{"formula": "Au2Ba2Mg", "sg": "Ibam", "xc": "r2SCAN meta-GGA", "worst-axis ρ_0λ [×10⁻¹⁶ Ω m²]": 52.0}